CH3CCHC(CH2)O(a) → CH2CCHC(CH2)O(a) + H(a) on the Mo(110) facet was studied in r2SCAN+rVV10//rev-vdW-DF2 (remark: not checked against measurements), where its ΔE_rxn (species adsorbed separately) equals -0.21 eV.

An O atom (of a hydroxyl; neighbours Ga at 1.91 Å (which has 4 O), Zn at 1.92 Å (4 O); H at 0.988 Å; 0.99 Å from the defect) at interstitial H (charge +1; as a hydroxyl; nearest metals Zn at 2.2 Å, Ga at 2.5 Å, Ga at 2.8 Å, Zn at 2.8 Å and In at 3.0 Å) in amorphous In-Ga-Zn-O (In:Ga:Zn = 3:1:2) (broadening of 1 eV, energy axis shifted so the ZnO peak matches experiment) was studied in r2SCAN with a full core hole (remark: such values missed their lab check; a learned potential made the glass), where its oxygen K-edge XAS onset (0.25 Mb cross-section threshold) equals 533.59 eV, its O K-edge XAS centroid (528–548 eV) equals 539.46 eV and its oxygen K-shell absorption peak energy E_p (only peak) equals 538.3 eV.